{"formula": "bare TiN(100)", "case": "surface Ti atom (bonded to 5 N, and to Cl and Ti of the adsorbate; level with the adsorbate-free surface's top heavy atom) beside the adsorbed product of the step TiCl4 → TiCl3* + Cl*, coverage 0.86 per nm²", "xc": "r2SCAN+rVV10", "remark": "not fully relaxed in its magnetic state; the product may have lower forms", "d_min(Ti–N) [Å]": 2.09, "longest Ti–N bond [Å]": 2.19, "substrate–adsorbate bond distance d(Ti–Cl) [Å]": 2.54, "titanium–titanium bond length to the adsorbed species [Å]": 2.72}